rVV10 run on ScPbPBr2 [No. 187] finished: average volume per atom = 36.0 A^3/atom
r2SCAN run on Hf2ZrTi2N5 [No. 166] (remark: doubtful: it includes the strain energy of another functional's geometry) finished: formation energy from the elements = -1.95 eV atom⁻¹
PET-OMat-S (machine-learned potential) run on Ta4WN5 [No. 187] finished: bulk elastic modulus = 343 GPa
PBE+D3(BJ) run on Bi4Nb2Te5Se [No. 156], at the lattice parameters of Bi4Sb2Te5Se finished: avg. NN distance rNN = 3.003 Å, average Nb-site bond length (first coordination sphere) = 2.920 Å
SevenNet-0 (machine-learned potential) run on KCaBi [No. 129] finished: lowest zone-center optical phonon frequency (negative if imaginary) = 41.15 1/cm
PBEsol run on K2TaNbO6 [R3m] finished: calculated band gap = 1.97 eV [expt.: KTa0.5Nb0.5O3 (alloy): band gap 3.6 eV]
PBE run on Zn2HfSnN4 [No. 7], [010] axis strained uniaxially by +1.5% finished: average electron effective mass = 0.20 mₑ
PBE run on Ba2Si [No. 225], -1.5% (001) biaxial strain finished: energy relative to the unstrained structure = 3.299 meV per atom, avg. in-plane stress (+ = tension) = -0.858 GPa
RPBE run on K4SnS4 [No. 215] finished: calculated band gap = 1.84 eV
PET-OMAD-S (machine-learned potential) run on Zn2HgSeTe2 [I-4m2] (remark: without LO-TO splitting) finished: highest Γ-point phonon frequency = 191 1/cm
PBE run on MgZnO2 [No. 156], +1.6% [0001] uniaxial strain, lateral dimensions fixed finished: calculated band gap = 1.66 eV [expt.: Mg0.5Zn0.5O (alloy): band gap 4.5 eV (film, metastable solid solution)]
MS2 run on Al3InAs4 [P-43m] finished: average volume per atom = 24.1 A^3/atom
EAM (force field) run on Fe2CoPt [No. 71] (remark: without LO-TO splitting) finished: highest Γ-point phonon frequency = 318 1/cm
PBEsol run on WTi3O8 [No. 10], 5 GPa finished: length of lattice vector a = 4.644 Å, unit-cell parameter b = 2.888 Å, cell parameter along the c axis = 9.262 Å, calculated density = 6.088 g/cm³, avg. NN distance rNN = 1.929 Å, shortest center-to-vertex distance in the Ti coordination polyhedron = 1.899 Å
PBEsol run on CrSb [No. 216], 10 GPa finished: electronic density of states near the Fermi level (within about 0.2 eV) = 0.443 states/eV per atom, average electron speed at the Fermi level = 5.303 10⁵ m/s, degree of spin polarisation around EF = 86.60 %, maximum site-projected spin moment = 2.857 μB, H − H(P63/mmc) = 1049 meV per atom [expt.: CrSb (B8_1 (NiAs type), P63/mmc) at ambient pressure: ordered moment 2.7 μB (for Cr, given as 2S, below Neel point, neutron diffraction)]
PBE run on Hf3Ti2N5 [R-3m] finished: electronic density of states near the Fermi level (within about 0.2 eV) = 0.398 states/eV per atom
LDA run on AgZn [No. 227] finished: electronic density of states near the Fermi level (within about 0.2 eV) = 0.237 states/eV per atom, average electron speed at the Fermi level = 14.44 10⁵ m/s
PBE run on In2GaSbAs2 [No. 44] finished: bulk elastic modulus = 47 GPa
PBE+D3(BJ) run on WMoS4 [P-6m2], +4.5% biaxial strain in the (0001) plane finished: length of lattice vector a = 3.293 Å, cell parameter along the c axis = 11.93 Å, calculated density = 6.048 g/cm³, avg. NN distance rNN = 2.436 Å, shortest center-to-vertex distance in the Mo coordination polyhedron = 2.434 Å, longest Mo bond length in the first coordination shell = 2.434 Å
LDA run on SnPt2Te6 [No. 164] (remark: doubtful: it includes the strain energy of another functional's geometry) finished: formation energy from the elements = -0.31 eV atom⁻¹
PBE run on zinc-blende AlAs [F-43m] finished: calculated band gap = 1.50 eV [expt.: band gap 2.15 eV (zincblende, 298 K)]
rev-vdW-DF2 run on SnPtS2Se2, freestanding sheet, uniaxial ΔL/L0 = +2% along the in-plane direction orthogonal to a shortest lattice vector finished: direction-averaged hole mass mh (harmonic mean) = 0.424 mₑ, energy relative to the unstrained structure = 3.443 meV per atom, uniaxial stress as force per unit width (positive for tension) = 1.380 N/m
SevenNet-l3i5 (machine-learned potential) run on AlGaP2 [P4/mmm] finished: average volume per atom = 16.3 A^3/atom
PBE run on ScNbH2 [Pmmm], +3.6% biaxial strain in the (100) plane (remark: without LO-TO splitting) finished: highest Γ-point phonon frequency = 1331 1/cm